First-principles data

In2PSb (space group R3m, no. 160), (11-20) surface, 4.4 Å thick layer; PBE; calculated smallest direct gap 1.734 eV
SnGeSi (space group P3m1, no. 156), (11-20) surface, 6.2 Å slab, dangling bonds saturated with H; PBE; ionization potential 4.66 eV